{"formula": "hexagonal La2O3", "case": "zirconium substitutional on lanthanum (ZrLa), total magnetic moment 0 μB for q = +1 and 1 μB for q = 0, metastable configuration at q = +1", "xc": "HISS", "remark": "the host also self-traps holes; such values missed their lab check", "vertical emission energy if radiative (hole capture at charge 0) [eV]": 4.18}
{"formula": "the reaction TiCpCl3* + SiH3* → TiCpCl2* + SiH3Cl* on Si-terminated TiSi(210) (axes b < c < a)", "xc": "RPBE//rev-vdW-DF2", "remark": "this method puts whole depositions too far uphill", "reaction energy (each species adsorbed separately) [eV]": -0.24}
{"formula": "gas-phase reaction [InMe2(OMe)]2 → 2 InMe2(OMe)", "xc": "ωB97M(2)//PBE0-D3(BJ)", "remark": "not checked against measurements", "dissociation enthalpy at 298 K [kJ/mol]": 209.1}
{"formula": "clean Ru(0001)", "case": "reaction HfCp(NMe2)3 → Hf(C5H5)(NMe2)2* + NMe2* (HfCp(NMe2)3 = (cyclopentadienyl)tris(dimethylamido)hafnium) at a full inhibitor layer of benzaldehyde (bound by benzaldehyde → C7H5O* + ½ H2; 2.5 per nm²), less one molecule per cell,, slab cell with a surface area of 1.57 nm²", "xc": "rev-vdW-DF2//r²SCAN+rVV10", "remark": "not checked against measurements", "transition-state energy (relative to the separated reactants) [eV]": 1.00, "activation barrier (from the adsorbed state) [eV]": 1.99, "shift of the transition-state energy by the inhibitor (inhibited less uninhibited surface, each at its best site) [eV]": 2.78, "reaction energy (from the separated reactants to the adsorbed products) [eV]": 0.48}
{"formula": "P42/nmc tetragonal modification of ZrO2", "case": "in-plane lattice fixed to the polar phase's (101) plane at 0% biaxial strain, most stable orientation of this phase", "xc": "r²SCAN", "remark": "not checked against measurements", "shortest edge of the pseudocubic cell [Å]": 5.072, "middle edge of the pseudocubic cell [Å]": 5.100, "longest edge of the pseudocubic cell [Å]": 5.235}
{"formula": "a-Ga-Zn-O (cation ratio Ga:Zn = 1:5)", "case": "O atom (bonded to 4 Zn; 2.80 Å from the defect) at interstitial H (charge -1; as H on metal; nearest metals Zn at 1.6 Å, Zn at 1.8 Å, Zn at 1.9 Å, Zn at 3.3 Å and Zn at 3.4 Å)", "xc": "HSE06 on r²SCAN geometries", "remark": "such values missed their lab check; a learned potential made the glass; usually not the lowest form at this charge", "quadrupole coupling C_Q of ¹⁷O [MHz]": 4.34}
{"formula": "gaseous InCl3(OMe2)", "case": "name: trichloro(dimethyl ether)indium", "xc": "binary-encounter-Bethe (BEB) theory on Hartree-Fock orbitals with an ωB97M-V threshold", "remark": "not checked against measurements", "total electron-impact ionization cross section at 100 eV [Å²]": 19.0, "total electron-impact ionization cross section at 200 eV [Å²]": 15.3, "total electron-impact ionization cross section at 500 eV [Å²]": 9.18, "total electron-impact ionization cross section at 1000 eV [Å²]": 5.61}
{"formula": "hexacoordinate site on the (100) face of ScF3", "case": "reaction Sc* + 3 F* + 2 HI(g) → Sc vacancy + ScFI2(g) + 2 HF(g) at a top Sc atom (originally bonded to 6 F), A = 1.62 nm² per surface cell", "xc": "RPBE//r²SCAN+rVV10", "remark": "r2SCAN+rVV10 missed its lab check on which materials etch; includes a rearrangement of the surface; the vacancy's form may be peculiar to r2SCAN+rVV10", "overall reaction energy per atom removed [eV]": 4.67}
{"formula": "Ir(111), with a quarter layer of O in fcc hollows (2×2)", "case": "Zr atom (bonded to 4 Cl, and to O and Ir of the surface) of intact adsorbed ZrCl4, coverage 0.98 per nm²", "xc": "r²SCAN ΔSCF on r²SCAN+rVV10 geometries", "remark": "its lab check passed, but had no case like this; its calibration, in a metal, may not carry over; less sure for a transition metal in a compound", "core-level Zr 3d5/2 binding energy (from the Fermi level, calibrated to one measured line) [eV]": 181.04}
{"formula": "α-cristobalite SiO2 (101) with silanol number αOH = 4.9 nm⁻² (single silanols)", "case": "Hf atom (in C2H7HfO3Zn; bonded to 3 O, and to 2 O of the surface) of the adsorbed product of the step Hf-O-H* + ZnEt2 → Hf-O-ZnEt* + C2H6 (earlier: HfCl4 binds at O-H and loses Cl as HCl, then H2O replaces the grafted group's Cl with OH, releasing HCl (three times)), coverage 0.61 × 10¹⁴ cm⁻²", "xc": "PBEsol ΔSCF on r²SCAN+rVV10 geometries", "remark": "its lab check passed, but had no case like this; its calibration, in a metal, may not carry over; the product may have lower forms; less sure for a transition metal in a compound", "core-level Hf 4f7/2 binding energy (from the vacuum level of the adsorbate-free surface, calibrated to one measured line) [eV]": 22.25}
{"formula": "a-In-Zn-O (cation ratio In:Zn = 1:3)", "case": "Zn atom (bonded to 4 O; 3.58 Å from the defect) (the higher in coupling of 2 such) at interstitial H (charge -1; as H on metal; nearest metals Zn at 1.7 Å, Zn at 1.7 Å, Zn at 2.6 Å, Zn at 2.6 Å and Zn at 2.7 Å)", "xc": "r²SCAN", "remark": "such values missed their lab check; a learned potential made the glass; usually not the lowest form at this charge", "quadrupole coupling C_Q of ⁶⁷Zn [MHz]": -14.4, "field-gradient asymmetry η": 0.56}
{"formula": "sapphire (Al2O3)", "case": "carbon-magnesium pair (CO–MgAl), defect charge +1, C1 point symmetry", "xc": "PBEsol at r²SCAN's lattice", "mean distance from C to 2 O neighbours (for the defect's C) [Å]": 1.550, "bond length Mg-O (the shortest at the defect) [Å]": 1.870}
{"formula": "gas-phase reaction [Sc(SiMe3)3]2 → 2 Sc(SiMe3)3", "xc": "a collision-limit estimate on ωB97M(2)//PBE0-D3(BJ)", "remark": "not checked against measurements", "log10 of an upper bound on the high-pressure rate constant in s⁻¹ (200 °C)": -17.7, "log10 of an upper bound on the high-pressure rate constant in s⁻¹ (300 °C)": -10.7, "log10 of an upper bound on the high-pressure rate constant in s⁻¹ (400 °C)": -5.9}
{"formula": "a-In–Ga–Zn–O with cation ratio In:Ga:Zn = 3:1:1", "case": "O atom (bonded to 3 In and 1 Ga; 3.73 Å from the defect) at an O vacancy holding one H (charge -1; as H on metal; the missing O was bonded to 2 In and 2 Zn; nearest metals Ga at 1.6 Å, In at 1.6 Å, Zn at 2.1 Å, Ga at 3.2 Å and Zn at 3.4 Å)", "xc": "LAK on r²SCAN geometries", "remark": "such values missed their lab check; a learned potential made the glass; it may ionize in a larger cell; metals trap two of the electrons, and in HSE06 such forms are almost never as stable as charge +1", "quadrupole coupling C_Q of ¹⁷O [MHz]": 3.15}
{"formula": "3C-SiC crystal (F-43m) with 1.5×10²¹ phosphorus atoms per cubic centimeter incorporated on 3.12% of its silicon sites", "case": "neutral dopants arranged periodically, fixed undoped r2SCAN cell, without spin-orbit interaction", "xc": "r²SCAN", "remark": "the same calculation in HSE06 missed its lab check", "calculated change in the band gap (undoped host with as many electrons in jellium) [eV]": -0.013, "optical effective mass (undoped host with as many electrons in jellium) [m_e]": 0.371, "unscreened plasma energy (undoped host with as many electrons in jellium) [eV]": 2.37}
{"formula": "O-vacancy defect in a-In-Ga-Zn-O of metal composition In:Ga:Zn = 1:1:2 (atomic)", "case": "EF at CBM, ½O2 as reference state, 162-atom structure no. 1", "xc": "HSE06 (relaxed in HSE06)", "remark": "a learned potential made the glass; not checked against measurements; corrected for the glass's own relaxation", "lowest formation energy plus long-range migration barrier (charge +2) [eV]": 3.75}